Hf$_{0.5}$Zr$_{0.5}$O$_{2}$ in the antipolar Pbca structure, dual-substituted on the cation sublattice with 3.12% Ge and 3.12% Ti, 0 GPa, Hf$_{15}$Zr$_{15}$GeTiO$_{64}$ quasirandom supercell, single configuration | r2SCAN+rVV10 | mean Bader charge of Ge: 2.49 e | mean Bader charge of Hf: 2.73 e | mean Bader charge of Zr: 2.69 e | mean Bader charge of Ti: 2.35 e | mean Bader charge of O: -1.35 e